Simulation summary

monoclinic Zn4SSe3 [No. 8], (010) facet, slab thickness = 3.9 Å by hybrid DFT (HSE06) => calculated min. direct gap 3.549 eV
tetragonal BeCN2 [No. 122], Sb at the Be position, 1 in every 12 substituted by DFT (PBEsol) => M_tot per cell 1 Bohr magnetons, largest on-site spin moment 0.275 Bohr magnetons